rhombohedral SnSc2Se4 (R-3m)
functional: OFR2
CBM effective mass: 1.09 mₑ

C16H11BrO (P1)
functional: HSE06+D3(BJ)
remark: doubtful
CBM effective mass: 5.20 mₑ

ScAlCl6, sheet
functional: DFT (LDA)
CBM effective mass: 1.66 mₑ

orthorhombic BiNbO4 (Cmc21), (001) biaxial strain, ε = +0.75%
functional: DFT (r2SCAN)
CBM effective mass: 0.95 mₑ

Cu3TeS3F (R3m)
functional: TASK
CBM effective mass: 0.50 mₑ

C18H16S2 (P21/c), at 4.5 GPa
functional: SCC-DFTB+LJ (tight binding)
remark: doubtful
CBM effective mass: 5.00 mₑ

monoclinic FeSbSe (P21/c), (001) in-plane biaxial strain of +2.4%, no out-of-plane cell relaxation
functional: DFT (r2SCAN)
remark: doubtful
CBM effective mass: 1.96 mₑ

AgAuS (C2/c)
functional: optB88-vdW
CBM effective mass: 0.12 mₑ

rhombohedral perovskite LaAlO3
functional: PBEsol+D3(BJ)
CBM effective mass: 0.77 mₑ

orthorhombic C13H16Ru (P212121), pressure: 8 GPa
functional: HISS
CBM effective mass: 3.52 mₑ

monoclinic GaAl3BN5 (Cm)
functional: DFT (r2SCAN)
CBM effective mass: 0.39 mₑ

monoclinic Sr2Zr3O8 (C2/m), pressure: 4 GPa
functional: DFT (LDA)
CBM effective mass: 1.22 mₑ

BaSr3Ti4O12 (Amm2), on the lattice of BaSr3Zr4O12
functional: LAK
CBM effective mass: 0.84 mₑ

triclinic C16H8N2 (P-1)
functional: r2SCAN+D3(BJ)
CBM effective mass: 2.17 mₑ

monoclinic ordered In0.4Ga0.6P (Cm), uniaxial strain ε = +2.4% along [010]
functional: DFT (r2SCAN)
remark: doubtful
CBM effective mass: 0.10 mₑ

monoclinic B4SbAsP2 (Pm)
functional: DFT (r2SCAN)
CBM effective mass: 0.31 mₑ

monoclinic Cu3AgCd2Si2Se8 (C2)
functional: DFT (r2SCAN)
CBM effective mass: 0.11 mₑ

NICl6 (P-421m)
functional: r2SCAN+D3(BJ)
CBM effective mass: 1.53 mₑ

cubic Y2Si2O7 (Fd-3m), uniaxial ε_[110] = +1%, ε_⊥ = 0
functional: DFT (r2SCAN)
remark: doubtful
CBM effective mass: 1.35 mₑ

monoclinic LiCaFeO3 (C2)
functional: DFT (r2SCAN)
remark: doubtful
CBM effective mass: 4.35 mₑ

tetragonal ordered NaZn0.5Cd0.5As (P-4m2)
functional: DFT (r2SCAN)
CBM effective mass: 0.07 mₑ

monoclinic ordered CdS0.75Se0.25 (Pm), shear strain of +4.5% between the [100] and [001] directions
functional: DFT (r2SCAN)
CBM effective mass: 0.14 mₑ

monoclinic Zn2MoO4 (C2/c)
functional: TASK
remark: doubtful: the cell may not be fully relaxed
CBM effective mass: 0.64 mₑ

rhombohedral BaBi2Al2O7 (R32)
functional: DFT-PBEsol
CBM effective mass: 0.86 mₑ